Simulation summary

HSE06 on r²SCAN geometries predicts that a Zn atom (bonded to 4 O; to 5 O without the defect; 2.45 Å from the defect) at an O vacancy holding one H (charge -1; as H on metal; the missing O was bonded to 1 In and 3 Zn; nearest metals Zn at 1.8 Å, Zn at 2.1 Å, In at 2.2 Å, Zn at 2.4 Å and Zn at 3.3 Å) in amorphous In-Zn-O with In:Zn = 1:1 (remark: such values missed their lab check; a learned potential made the glass; it may ionize in a larger cell; metals trap two of the electrons, and in HSE06 such forms are almost never as stable as charge +1) has a quadrupole coupling C_Q of ⁶⁷Zn of 24.8 MHz.
HSE06 on r²SCAN geometries predicts that a Ga atom (bonded to 4 O; to 5 O without the defect; 2.28 Å from the defect) at an O vacancy holding two H (charge 0; as two H on metals; the missing O was bonded to 2 In, 1 Ga and 1 Zn; nearest metals In at 2.1 Å, In at 2.1 Å, Ga at 2.3 Å, Zn at 2.8 Å and Ga at 3.3 Å) in amorphous mixed oxide of indium, gallium and zinc in the atomic proportions 3:1:2 (remark: such values missed their lab check; a learned potential made the glass; includes a lasting rearrangement of the glass) has a quadrupole coupling C_Q of ⁷¹Ga of 15.3 MHz.
B2GP-PLYP-D3(BJ)//ωB97X-D3(BJ) predicts that dissociative electron ionisation of an isolated AlH2(AsH3) molecule into AlH(AsH3)⁺, atomic hydrogen and 2 outgoing electrons (remark: not checked against measurements) has a thermochemical threshold energy at 0 K of 9.19 eV.
r²SCAN+rVV10 gives a neutral Bi atom on Si's site in H-covered Si(001)-2×1 (2.36 nm² cell) (remark: its k-points omit Γ, so the gap may be too wide) a highest occupied level of the slab (with Bi in the fourth atomic layer (between the dimer rows), relative to vacuum) of -3.73 eV and a lowest unoccupied level of the slab (with Bi in the fourth atomic layer (between the dimer rows), relative to vacuum) of -3.63 eV.
B2GP-PLYP-D3(BJ)//ωB97X-D3(BJ) gives the gas-phase dissociation SiCl2(NEtMe) → SiCl(NEtMe) + Cl (remark: not checked against measurements) a bond dissociation energy at 0 K of 2.68 eV.
r²SCAN-D4//ωB97X-D3(BJ) predicts that the gas-phase dissociation GeCl2(OEt) → GeCl(OEt) + Cl (remark: not checked against measurements) has a bond dissociation energy at 0 K of 2.06 eV.
PBE0-D3(BJ)//ωB97X-D3(BJ) predicts that SrH(g) + e⁻ → Sr(g) + H⁻(g) (remark: not checked against measurements) has a thermochemical threshold energy at 0 K of 1.17 eV.
PBEsol (partly with r²SCAN force constants) + T-matrix and Boltzmann transport gives a Zn_i center in α-germanium (neutral, 1e20 defects/cm³) (remark: the same calculation in r2SCAN missed its lab check; from a small supercell, whose images affect the defect strongly; the host's gap nearly or wholly closes in this functional; sensitive to a small gap between the defect's levels) a lattice thermal conductivity at 300 K (free paths limited by boundaries to 20 nm) of 5.77 W/(m K), a lattice thermal conductivity at 300 K (free paths limited by boundaries to 100 nm) of 10.5 W/(m K) and a lattice thermal conductivity at 300 K (free paths limited by boundaries to 1000 nm) of 17.2 W/(m K).
ωB97M(2)//PBE0-D3(BJ) predicts that the gas-phase reaction VCp2 → VCp + Cp (remark: not checked against measurements) has a bond dissociation enthalpy at 298 K of 508.3 kJ/mol.
LDA gives m-phase Hf0.5Zr0.5O2 (P21/c) containing germanium at 3.12% and titanium at 3.12% of all cations (stress-free, one quasi-random Hf15Zr15GeTiO64 cell) (remark: not checked against measurements) a mean optical permittivity of 5.20.
HSE06 predicts that a Ru_i center in monoclinic hafnium oxide (space group P21/c) (charge +1, spin 1/2, about Ci symmetry, nucleus: Hf with 7 O at 2.03 to 2.28 Å, 4.72 Å from the atom with the most spin, mean of 2 alike) (remark: hardly checked against measurements for such a metal; the isotropic part lacks core polarization) has a principal ¹⁷⁷Hf hyperfine value (smallest in size) of 8.77 MHz, a principal ¹⁷⁷Hf hyperfine value (middle in size) of 8.97 MHz and a principal ¹⁷⁷Hf hyperfine value (largest in size) of 11.5 MHz.
optB88-vdW//rev-vdW-DF2 predicts that the dissociation of adsorbed CH3NHCH2C into adsorbed CH3NHCHC and H on Ni(111) (remark: the same calculation in rev-vdW-DF2 missed its lab check) has an activation barrier from the adsorbed reactant of 0.75 eV.
r²SCAN on HSE06 geometries predicts that Ge on Si's site next to interstitial N in diamond cubic Si (space group Fd-3m) (charge 0, spin 1/2, about Cs symmetry, nucleus: Si with 1 N at 1.77 Å and 4 Si at 2.33 to 2.66 Å, 2.66 Å from the atom with the most spin) (remark: rough, as it's sensitive to the k-mesh; the isotropic part lacks core polarization) has an isotropic ²⁹Si hyperfine coupling a of -16.8 MHz and an axial ²⁹Si hyperfine coupling b (A∥ = a + 2b) of -2.20 MHz.
r²SCAN with semicore states gives an In atom (bonded to 6 O at 2.08 to 2.56 Å) in amorphous mixed oxide of indium, gallium and zinc in the atomic proportions 2:1:1 (defect-free, quenched sample 4) (remark: such values missed their lab check, which had only other elements; a learned potential made the glass) a quadrupole coupling C_Q of ¹¹⁵In of -213 MHz.
HSE06 predicts that Mn substituting for Hf in free-standing monolayer 1T-HfS2 (remark: one charge is never the lowest in HSE06 (negative U); such values missed their lab check) has a transition level above valence band (+2/+1) of 0.12 eV, a transition level below conduction band (+2/+1) of 2.06 eV and a transition level relative to the vacuum level (+2/+1) of -6.93 eV.
r²SCAN + T-matrix and Boltzmann transport gives a Fe_Si center in 4H-silicon carbide (space group P63mc) (4H polytype, hexagonal (h) Si site, charge +1, 1 unpaired electron, no free-carrier scattering, 1e20 defects/cm³) (remark: this method missed its lab check on dopants that give free carriers; the defect's scattering is probably a little low; leaves out scattering by the defect's spin or reorientation) a mean phonon-defect scattering rate from the force-constant change alone (2 THz) of 0.067 ns⁻¹, a mean phonon-defect scattering rate from the force-constant change alone (3 THz) of 0.33 ns⁻¹, a mean phonon-defect scattering rate from the force-constant change alone (4 THz) of 1.0 ns⁻¹, a mean phonon-defect scattering rate from the force-constant change alone (6 THz) of 5.5 ns⁻¹, a mean phonon-defect scattering rate from the force-constant change alone (8 THz) of 53 ns⁻¹ and a mean phonon-defect scattering rate from the force-constant change alone (12 THz) of 58 ns⁻¹.